Computed values

The reaction Si-O-H* + LaCp3 → Si-O-La(C5H5)2* + CpH (next cycle's ligand exchange; following O-H* + SiCl4 → O-SiCl3* + HCl and then O-SiCl3* + H2O → O-SiCl2(OH)* + HCl and then O-SiCl2(OH)* + H2O → O-SiCl(OH)2* + HCl and then O-SiCl(OH)2* + H2O → O-Si(OH)3* + HCl; the grafted Si is bonded to one O of the surface) on hydroxylated α-cristobalite SiO2(101) (single silanols, 4.9 OH/nm²) (1.63 nm² cell) was studied in HSE06-D3(BJ)//r²SCAN+rVV10 (remark: r2SCAN+rVV10 missed its lab check on barriers), where its energy barrier relative to the adsorbed reactants equals 0.72 eV, its ΔE‡ relative to separated reactants equals -0.76 eV and its reverse barrier from the adsorbed products equals 0.43 eV.